First-principles data

bare W(110) surface, methoxo(methyl)bis(methylcyclopentadienyl)hafnium adsorbed on a full inhibitor layer of aniline (bound by aniline → C6H6N* + ½ H2; 2.7 per nm²), less one molecule per cell,, surface cell area 1.48 nm², p = 10 Pa by transition-state theory on rev-vdW-DF2//r2SCAN+rVV10 (remark: not checked against measurements; with estimated vibrations) => log10 θ_eq of the intact molecule at 250 °C, neglecting reactions -6.0
amorphous SiO2 with 4.1×10¹⁴ OH/cm², (ethylcyclopentadienyl)(pyrrolyl)ruthenium adsorbed on a full inhibitor layer of (dimethylamino)trimethylsilane (bound by SiMe3(NMe2) + H* → SiC3H9* + C2H7N; 2.8 per nm²), surface cell area 1.45 nm², p = 10 Pa by transition-state theory on ωB97M-V//r2SCAN+rVV10 (remark: not checked against measurements; one patch of a glass that a learned potential made; the slab has a lower form; with estimated vibrations) => log10 θ_eq of the intact molecule at 250 °C, neglecting reactions -7.6